Computed values

rhombohedral indium gallium aluminum phosphide (In2GaAlP4) (R3m), +1.6% equibiaxial strain in (0001) by LDA => me* 0.10 m_e
orthorhombic Cu-Au-In-Bi compound Cu10Au2In3Bi (Pmmm) by MACE-MPA-0 (machine-learned potential) => bulk elastic modulus 98 GPa
MnAgTl2Te4 (I-42m) by PBEsol => ΔHf 0.0 eV/atom
orthorhombic Cd3Se4TeZn2 (Imm2) by r2SCAN => computed minimum direct band gap 0.847 eV